r²SCAN predicts that orthorhombic SrPtIn (space group Pnma, orthorhombic) has a volume of 24.5 Å³ per atom. r²SCAN gives orthorhombic CsAu₃O₄ (space group Cmmm, orthorhombic) (spin-restricted) a volume of 22.8 Å³ per atom. r2SCANh gives monoclinic Cs₂Hf₅O₁₁ (space group C2/m, monoclinic) a volume of 14.8 Å³ per atom. PBE predicts that orthorhombic Na₂CrSe₂ (space group Cmcm, orthorhombic) has a volume of 24.3 Å³ per atom.